Simulation summary

With DFT-r2SCAN, we obtain for an O atom (bonded to 3 Ga; 3.27 Å from the defect) at an O vacancy holding one H (charge -1; as H on metal; the missing O was bonded to 3 Ga; nearest metals Ga at 1.5 Å, Ga at 1.7 Å, Ga at 2.0 Å, Ga at 3.1 Å and Ga at 3.3 Å) in non-crystalline Ga2O3 (remark: not checked against measurements; a learned potential made the glass; metals trap two of the electrons; without the cell's charged background, about 0.2 eV higher per unit of positive charge; with the core hole its sign may differ) an initial-state ΔBE(O 1s) vs. the O mean in the defect-free film of 0.10 eV and an initial-state O 1s core-level binding energy shift relative to the same atom in the defect-free structure of -0.36 eV.